Q: What does r2SCAN+rVV10 give for the reaction O-Zr(MeCp)2(OMe)* + H2O → O-Zr(MeCp)2(OH)* + MeOH (co-reactant's ligand exchange; following O-H* + Zr(MeCp)2Me(OMe) → O-Zr(MeCp)2(OMe)* + CH4; the grafted Zr is bonded to one O of the surface) on α-cristobalite SiO2(101) with 4.9 single silanols per nm² (1.63 nm² cell) (remark: not checked against measurements)?
A: The adsorption energy before reaction (negative if bound) is -0.52 eV, the reaction energy (from the separated reactants to the separated products) is 0.03 eV, the reaction energy (from the separated reactants to the separated products, at the best site found) is -0.05 eV, the reaction energy (from the separated reactants to the adsorbed products, before desorption) is -0.43 eV and the desorption energy of the gaseous product is 0.47 eV.

Task: estimate the r2SCAN+rVV10 result for the reaction SiF4(g) → SiF3* + F* (dissociative adsorption; SiF3 goes to the Si rest atom and F to the Si adatom) at an adatom and the nearest rest atom (bare Si and bare Si) on clean Si(111) 2×2 adatom structure (1.54 nm² surface cell) (remark: not checked against measurements).
Answer: adsorption energy before reaction (negative if bound) -0.29 eV and reaction energy (from the separated reactants to the product) -1.75 eV

Q: What does HSE06-D3(BJ)//r2SCAN+rVV10 with a CCSD(T) cluster correction give for the etch step (*Ge)SiH3 + HF(g) → *GeH + SiH3F(g) (HF breaking the last Si-Ge back bond) on Ge(111), with one H on each top Ge atom (1.25 nm² cell) (remark: not checked against measurements)?
A: The adsorption energy before reaction (negative if bound) is -0.13 eV, the reaction energy (from the separated reactants to the separated products) is -0.80 eV, the reaction energy (from the separated reactants to the adsorbed products, before desorption) is -0.95 eV and the desorption energy of the gaseous product is 0.15 eV.

Q: What does HSE06-D3(BJ)//r2SCAN+rVV10 give for the etch step (*N)SiF3 + ClF3(g) → *N(ClF2) + SiF4(g) (ClF3 breaking the last Si-N back bond; once the site has reacted with 2 HF) on F/NH-terminated a-Si3N4 (4.3 F/nm², 4.3 NH/nm²) (Si center with bond distances of 1.57, 1.58 and 1.58 Å to F and 1.67 Å to N before reaction, 1.67 Å bond cleaved, 1.16 nm² simulation cell) (remark: not checked against measurements; one patch of a glass that a learned potential made; one site of one small amorphous model; the surface is metastable, as it has a lower form)?
A: The adsorption energy before reaction (negative if bound) is -0.33 eV.